Computed values

[r²SCAN] cubic AlAs in F-43m, cubic, under a constant hydrostatic tension of 2 GPa, in shear on (111) along [11-2], other stresses relaxed, stress and strain counted from the hydrostatic state: true shear stress (at 1.4% shear strain) = 0.50 GPa, true shear stress (at 3.5% shear strain) = 1.21 GPa, true shear stress (at 7% shear strain) = 2.27 GPa, true shear stress (at 10.5% shear strain) = 3.19 GPa, true shear stress (at 14% shear strain) = 3.98 GPa, true shear stress (at 17.5% shear strain) = 4.66 GPa
[LAK with a full core hole on r2SCAN geometries] indium zinc oxide (amorphous, 2 In per 1 Zn), O atom (of those within 4 Å) whose 1s level changes most at an O vacancy (charge +2) (remark: such values missed their lab check; a learned potential made the glass; some sites aren't minima in HSE06; some sites include a lasting rearrangement of the glass): scatter (1σ) of the shift of the centroid of the O K-edge absorption (over 35 sites) = 0.23 eV, shift of the centroid of the O K-edge absorption (relative to the same atom without the defect, mean over the 4 sites where it's bonded to 2 In and 1 Zn) = -0.29 eV, shift of the centroid of the O K-edge absorption (relative to the same atom without the defect, mean over the 3 sites where it's bonded to 2 In and 2 Zn) = 0.12 eV, shift of the centroid of the O K-edge absorption (relative to the same atom without the defect, mean over the 4 sites where it's bonded to 3 In) = -0.01 eV, shift of the centroid of the O K-edge absorption (relative to the same atom without the defect, mean over the 9 sites where it's bonded to 3 In and 1 Zn) = -0.08 eV, shift of the centroid of the O K-edge absorption (relative to the same atom without the defect, mean over the 12 sites where it's bonded to 4 In) = -0.27 eV
[rev-vdW-DF2] Ru(Me-amd)2(CO)2 adsorbed on Ru(10-15) precovered with 1.8 Me-amd per nm², 1.69 nm² cell, Me-amd: N,N'-dimethylacetamidinate: net Bader charge on the adsorbate = -1.21 e, work function change on adsorption = -0.23 eV, highest harmonic wavenumber of the adsorbate = 3084 cm-1
[rev-vdW-DF2] SiCl4* on O-precovered Ni-terminated δ-Ni2Si(100) (cell axes ordered b < a < c, 7.6 O per nm²), 1.05 nm² cell (remark: this method missed its lab check on clean surfaces; the surface itself rearranges; the layer rearranges into a lower form than its reference; may include a further rebuilding of the surface): adsorption energy (negative if bound) = -0.71 eV, change in adsorption energy from the clean surface (positive if weaker) = 0.24 eV
[HSE] near-interface Ga dangling bond (N3 backbonds) + SH, SiO2 on polar GaN, 0.6 Å into the GaN from interface 1, the Ga face, (0001), of GaN against SiO2 (remark: one site in one model; the site was built around H, so may be tight; a lower structure may be missing; the passivant also bonds to other atoms; a nearby site is lower; a lower state of another sort isn't counted; its depth differs with its charge; not checked against measurements): passivation reaction energy (negative if exothermic) exchanging atoms with orthorhombic S8 and H2 molecules (Fermi level at mid-gap of GaN) = -0.10 eV, passivation reaction energy (negative if exothermic) from H2S, releasing 1/2 H2 (Fermi level at mid-gap of GaN) = 0.32 eV
[r2SCAN+rVV10] bare (111)-oriented aluminum surface, C atom (in C6H5CoO; bonded to H, 2 C and Co; one of 5 alike) of the adsorbed product of the step CoCp(CO)2 → Co(C5H5)(CO)* + CO*, coverage 0.91 per nm² (remark: the product may have lower forms): bond length C-H = 1.08 Å, shortest bond length C-C = 1.41 Å, longest bond length C-C = 1.44 Å, bond length C-Co = 2.10 Å, height above the adsorbate-free surface's top heavy atom = 4.1 Å
[GGA-PBEsol] cubic Ni in Fm-3m, cubic, (5 -1 1)-oriented surface, unreconstructed, vicinal to (100) (remark: not checked against measurements): work function = 4.88 eV
[transition-state theory with Eckart tunneling on ωB97M-V//ωB97X-D3(BJ)] the gas-phase reaction Hf(CH3)2Cp2 + HOSiH2OSiH2OH → Hf(OSiH2OSiH2OH)(CH3)Cp2 + CH4, path: direct proton transfer from the second OH; second reactant: a molecular model of a pair of neighbouring silanols; surface modeled: silica (remark: not checked against measurements): log10 of the rate constant in cm³ molecule⁻¹ s⁻¹ (100 °C, high-pressure limit) = -18.8, log10 of the rate constant in cm³ molecule⁻¹ s⁻¹ (200 °C, high-pressure limit) = -18.6, log10 of the rate constant in cm³ molecule⁻¹ s⁻¹ (300 °C, high-pressure limit) = -18.4, log10 of the rate constant in cm³ molecule⁻¹ s⁻¹ (400 °C, high-pressure limit) = -18.3